Calculations on the (110) surface of zinc-blende CdTe (space group F-43m) (13.9 Å film) with r²SCAN+D4 (remark: doubtful: it includes the strain energy of another functional's geometry) yield a surface energy of 0.35 J/m2. Calculations on the (10-10) facet of EuIn2Bi2 (space group P-3m1) (film 9.2 angstroms in thickness) with PBEsol yield a largest spin moment on one atom of 6.822 μB. With PBE, we obtain for the (010) facet of InGaPAs (space group Cm) (film 4.1 angstroms in thickness) an electron affinity of 3.58 eV. Calculations on C_N in germanium nitride (space group I-43d) (substituted fraction x = 1/16) with PBE+D3 yield a calculated widest gap near the Fermi level of 0.943 eV and a calculated gap between filled and empty levels of 0.943 eV. Calculations on CdI2-type platinum diselenide with r2SCAN yield a density of states within about 0.2 eV of the Fermi level of 0.195 states/eV per atom and a mean Fermi velocity of 4.649 10⁵ m/s. Calculations on the (110) surface of zinc-blende GaN (space group F-43m) (6.3 Å film) with PBEsol+D3(BJ) yield a calculated band gap of 1.80 eV. Measurements on bulk GaN (zincblende, F-43m) find a band gap of 3.3 eV (0 K, direct). With PBEsol, we obtain for Si2GeSn (space group Pmm2) a lattice constant a of 4.054 Å, a lattice constant b of 4.076 Å and a lattice constant c of 5.782 Å. With PBE+D3(BJ), we obtain for Va_Se^× (next to 3 Nb) in FeNbSe4 (space group P-6m2) (calculated in a cell of 24 atoms) a mean outward shift of the defect site's first shell of neighbours of 0.145 Å and a largest shift of a host atom of 0.259 Å. Calculations on the (110) facet of IrCoAl2 (space group P4/mmm) (film 6.2 angstroms in thickness) with PBE (remark: doubtful) yield a work function of 4.96 eV. With r²SCAN+SOC, we obtain for a neutral Al vacancy in Zr2Al (space group I4/mcm) (24-atom cell, Al-rich) (remark: doubtful: it includes the strain energy of another functional's geometry) a defect formation energy of 2.41 eV. Calculations on the (010) facet of Ga3P2As (space group Imm2) (film 11.8 angstroms in thickness) with SCAN yield a calculated band gap of 1.23 eV. With PBEsol, we obtain for P_S in NaCl-type calcium sulfide (P doping level: 12.5%) a lattice constant a of 5.651 Å, a mean distance from the doped site to its 6 nearest neighbours of 2.849 Å and a change in volume per atom of 1.051 %. With LDA, we obtain for the (10-10) facet of magnesium stannide (space group P-62m) (film 9.7 angstroms in thickness) a surface energy of 0.66 J/m2. With rev-vdW-DF2, we obtain for a neutral Pb vacancy in PbCdBr4 (space group P2/m) (24-atom cell) a mean outward shift of the defect site's first shell of neighbours of -0.043 Å and a largest shift of a host atom of 0.210 Å. With r²SCAN+D4, we obtain for a neutral F interstitial in Ga4AlPSb4 (space group Cm) (30-atom cell) a calculated widest gap near the Fermi level of 0.345 eV and a calculated gap between filled and empty levels of 0.000 eV. With PBE, we obtain for IrPdGe (space group P4/nmm) an energy of formation of -0.24 eV/atom. With PBEsol, we obtain for Pt_Ni in CoNi2Si6 (space group P-3m1) (substituted fraction x = 1/8) a lattice constant a of 3.791 Å, a lattice constant c of 9.396 Å, a mean distance from the doped site to its 8 nearest neighbours of 2.449 Å and a change in volume per atom of 2.129 %. With PBEsol, we obtain for the (010) facet of C54 titanium disilicide (film 10.2 angstroms in thickness) a work function of 4.67 eV. Measurements on TiSi2 (Fddd) find a work function of 4 eV. With PBE+D3(BJ), we obtain for WMoSTe3 (space group Cm) a volume of 22.6 Å³/atom. With PBE, we obtain for the (110) surface of YPdGe (space group F-43m) (11.4 Å film) (remark: doubtful) a density of states within about 0.2 eV of the Fermi level of 0.606 states/eV per atom. Calculations on Ga_Si (next to 3 N and 1 O) in BaSi6N8O (space group Cm) (substituted fraction x = 1/12) with LDA (remark: doubtful) yield a net spin moment of the cell of 0.397 μB and a largest spin moment on one atom of 0.034 μB. Calculations on the (10-10) facet of nickel monoaluminide (space group R-3m) (film 7.0 angstroms in thickness) with PBEsol yield a density of states within about 0.2 eV of the Fermi level of 0.529 states/eV per atom. Calculations on the (100) facet of GeSi2C2Sn (space group I-4m2) (film 5.2 angstroms in thickness) with WC yield a work function of 4.94 eV. With LDA, we obtain for chalcopyrite cadmium tin arsenide (space group I-42d) an energy of formation of -0.07 eV/atom. In experiments on it, the formation enthalpy is -60.7 kJ/mol.